| compound | symmetry | functional | reflectance at 450 nm [%] | reflectance at 550 nm [%] | reflectance at 633 nm [%] | reflectance at 650 nm [%] |
|---|---|---|---|---|---|---|
| Ti2MnSi2 | P4/mbm, #127 | r²SCAN | 49 | 47 | 50 | 50 |
| Tl5SbSe6 | C2/m, #12 | r²SCAN+rVV10 | 50 | 48 | 45 | 44 |
| Y2PdGe3 | P6/mmm, #191 | r²SCAN | 48 | 51 | 51 | 50 |
| Pt7Zn3 | C2/m, #12 | r²SCAN | 62 | 62 | 63 | 63 |
| La6Mg5Al | Cmmm, #65 | r²SCAN | 58 | 59 | 63 | 63 |
| VMo2Cr | F-43m | r²SCAN | 59 | 59 | 63 | 64 |
| CoBe | Pm-3m | r²SCAN | 52 | 54 | 51 | 51 |
| Mg4Ga2N | I41/amd | r²SCAN | 60 | 57 | 54 | 54 |
| ZnGa3Al12 | P4/mmm, #123 | r²SCAN | 91 | 90 | 89 | 88 |
| Zr3NiRhPdAl3 | P-6, #174 | r²SCAN | 53 | 59 | 57 | 56 |
| Ni2ZnGa4 | R-3m, #166 | r²SCAN | 55 | 55 | 63 | 64 |
| Sc2RhCu | Fm-3m, #225 | r²SCAN | 31 | 43 | 43 | 45 |